DFT results

Formula	Symmetry	Case	Theory	Remark	Surface energy σ [J/m^2]	experimental value
AuCuSn$_2$(001) surface	Pnnm, #58	8.8 Å slab	optB88-vdW	doubtful: it includes the strain energy of another functional's geometry	0.83	-
AlN(110) surface	F-43m, #216	20.1 Å slab	revPBE+D3(BJ)	doubtful: it includes the strain energy of another functional's geometry	2.93	-
Sb$_2$AsS$_2$(110) surface	C2/m, #12	3.7 Å slab	DFT (r2SCAN)	doubtful: it includes the strain energy of another functional's geometry	0.36	-
WC-type MoP(11-20) surface	-	9.6 Å slab	MS2	doubtful: it includes the strain energy of another functional's geometry	2.64	-
InGaAl2N4	I-4	(100) surface, 4.6 Å film	SevenNet-l3i5 (machine-learned potential)	-	1.95	-
MoIr	P-6m2	(11-20) surface, 8.2 Å film	DFT (PBEsol)	doubtful: it includes the strain energy of another functional's geometry	3.44	-
ordered Mg$_{0.5}$Hg$_{0.5}$Se(11-20) surface	R3m, #160	4.3 Å slab	DFT (r2SCAN)	-	0.30	-
cristobalite-like GeSe2	I-42d	(110) surface, 10.2 Å film	DFT (r2SCAN)	doubtful: it includes the strain energy of another functional's geometry	0.49	-
In$_2$GaN$_3$(100) surface	Cmc2$_1$, #36	10.4 Å slab	PET-OMat-S (machine-learned potential)	-	1.39	-
D022 TiAl$_3$(100) surface	I4/mmm, #139	3.8 Å slab	DFT (LDA)	doubtful: it includes the strain energy of another functional's geometry	2.12	-
zinc-blende CdTe(110) surface	-	11.4 Å slab	PBE+D3(BJ)	doubtful: it includes the strain energy of another functional's geometry	0.38	-
ordered Hf$_{0.5}$Zr$_{0.5}$N(110) surface	P4/mmm, #123	6.9 Å slab	DFT (PBEsol)	doubtful: it includes the strain energy of another functional's geometry	1.69	-
ordered ZrSi$_{1.5}$Ge$_{0.5}$(100) surface	C2, #5	6.7 Å slab	PET-OMat-S (machine-learned potential)	-	1.56	-
KLaHf2O6	I-42m	(100) surface, 11.4 Å film	DFT (r2SCAN)	-	1.26	-
ordered Cd$_{0.5}$Zn$_{0.5}$Se(11-20) surface	P3m1, #156	4.2 Å slab	DFT (PBE)	-	0.18	-
SiO$_2$(010) surface	Cc, #9	13.2 Å slab	DFT (PBE)	-	1.74	SiO2 (amorphous): mean surface energy = 0.26 J/m² (siloxane (Si-O-Si) surface)